1. reaction Ru(CH2CHCHCH2)(PhEt)* → Ru(CH2CHCHCH)(PhEt)* + H* on Ru(0001) precovered with 10.1 H per nm², 1.59 nm² cell, PhEt: ethylbenzene: r2SCAN+rVV10//rev-vdW-DF2 (remark: the same calculation in rev-vdW-DF2 missed its lab check on clean surfaces' barriers; the search may have missed a lower arrangement of the layer) TS energy vs. gas-phase reactant -2.63 eV, change in transition-state energy from the clean surface, with both energies relative to the gas 0.93 eV
2. the reaction Ni(EtCp)2* → Ni(EtCp)* + (EtCp)* on Ni/Si-terminated NiSi(111) precovered with 3.9 I per nm², 1.54 nm² cell: optB88-vdW//rev-vdW-DF2 (remark: the same calculation in rev-vdW-DF2 missed its lab check on clean surfaces' barriers; the barrier may be too high, as the path starts above the reactants' lowest state; any barrier to entering the layer is left out) TS energy vs. gas-phase reactant -0.54 eV
3. reaction RhCp(CO)2* → Rh(CO)2* + (Cp)* on Rh(211) precovered with 11.2 H per nm², supercell area of 1.78 nm²: r2SCAN+rVV10//rev-vdW-DF2 (remark: the same calculation in rev-vdW-DF2 missed its lab check on clean surfaces' barriers; only an estimate, as no saddle converged; the slab's lower magnetic state isn't used) TS energy vs. gas-phase reactant -3.54 eV
4. *CH<sub>3</sub>CH<sub>2</sub>OH → *CH<sub>2</sub>CH<sub>2</sub>OH + *H on CH<sub>2</sub>CHCH<sub>2</sub>*-precovered Mo(110), 2.7 CH<sub>2</sub>CHCH<sub>2</sub>* nm⁻², supercell area of 1.12 nm²: r2SCAN+rVV10//rev-vdW-DF2 (remark: the same calculation in rev-vdW-DF2 missed its lab check on clean surfaces' barriers; any barrier to entering the layer is left out) TS energy vs. gas-phase reactant -0.10 eV